Calculations on the oxygen self-interstitial neighboring the oxygen self-interstitial (O_{i}–O_{i}) in α-quartz silica [P3_221] (charge -1, spin 1/2, about C1 symmetry, nucleus: Si with 5 O at 1.63 to 2.03 Å, 2.03 Å from the atom with the most spin) with PBEsol on HSE06 geometries (remark: the isotropic part lacks core polarization) yield an isotropic ²⁹Si hyperfine coupling a of 4.53 MHz and an axial ²⁹Si hyperfine coupling b (A∥ = a + 2b) of -0.85 MHz. Calculations on a hydrogen interstitial neighboring an iron interstitial (H_{i}–Fe_{i}) in diamond cubic silicon [Fd-3m] (charge +2, spin 3/2, about Cs symmetry, nucleus: Si with 1 H at 1.59 Å, 3 Si at 2.34 to 2.41 Å and 1 Fe at 2.47 Å, 2.47 Å from the atom with the most spin) with PBEsol on HSE06 geometries (remark: rough, as it's sensitive to the k-mesh; the isotropic part lacks core polarization) yield an isotropic ²⁹Si hyperfine coupling a of -1.50 MHz and an axial ²⁹Si hyperfine coupling b (A∥ = a + 2b) of -2.37 MHz. Calculations on a fluorine interstitial neighboring a fluorine interstitial (F_{i}–F_{i}) in 4H-silicon carbide [P6_3mc] (4H polytype, charge -1, spin 1/2, about Cs symmetry, nucleus: Si with 4 C at 1.85 to 1.89 Å, 4.36 Å from the atom with the most spin, mean of 2 alike) with r2SCAN on HSE06 geometries (remark: this charge is never the stable one; the isotropic part lacks core polarization) yield an isotropic ²⁹Si hyperfine coupling a of -19.6 MHz and an axial ²⁹Si hyperfine coupling b (A∥ = a + 2b) of -2.29 MHz. Calculations on an antimony substitutional on silicon (Sb_{Si}) in β-silicon nitride (charge 0, spin 1/2, about Cs symmetry, nucleus: Si with 4 N at 1.67 to 1.74 Å, 3.07 Å from the atom with the most spin, mean of 2 alike) with r2SCAN on HSE06 geometries (remark: this charge is never the stable one; the isotropic part lacks core polarization) yield an isotropic ²⁹Si hyperfine coupling a of -6.67 MHz and an axial ²⁹Si hyperfine coupling b (A∥ = a + 2b) of -2.55 MHz. With PBEsol on HSE06 geometries, we obtain for a zinc substitutional on silicon (Zn_{Si}) in disilicon dinitride oxide [Cmc2_1] (charge 0, spin 1, about C1 symmetry, nucleus: Si with 1 O at 1.61 Å and 3 N at 1.71 to 1.73 Å, 1.73 Å from the atom with the most spin) (remark: the isotropic part lacks core polarization) an isotropic ²⁹Si hyperfine coupling a of 13.4 MHz and an axial ²⁹Si hyperfine coupling b (A∥ = a + 2b) of 0.20 MHz. Calculations on a fluorine interstitial neighboring a germanium vacancy (F_{i}–V_{Ge}) in zinc-blende Si0.5Ge0.5 (an ordered alloy, charge -1, spin 1, about Cs symmetry, nucleus: Si with 4 Ge at 2.40 Å, 6.09 Å from the atom with the most spin, mean of 2 alike) with DD-PBE0 on HSE06 geometries (remark: the isotropic part lacks core polarization) yield an isotropic ²⁹Si hyperfine coupling a of -7.44 MHz and an axial ²⁹Si hyperfine coupling b (A∥ = a + 2b) of -0.83 MHz.